Formula	Theory	Incremental adsorption energy per atom for the last O atoms [eV]	Average O adsorption energy [eV]
O/Nb(110) system after a total O2 exposure of 1.3 L at T = 350 K	BEEF-vdW (VASP, hop ceiling: 10)	-4.54	-4.58